First-principles data

wurtzite ZnS [No. 186] ((0001) in-plane biaxial strain of +2%) was studied in PBEsol+D3(BJ), where its total energy per atom referenced to zero strain equals 6.748 meV atom⁻¹ and its average in-plane stress (tensile positive) equals 3.109 GPa.

Pb₇SeTe₆ [No. 12] ((001) in-plane biaxial strain of -0.8%) was studied in PET-OMat-S (machine-learned potential), where its total energy per atom referenced to zero strain equals 0.768 meV atom⁻¹ and its average in-plane stress (tensile positive) equals -0.447 GPa.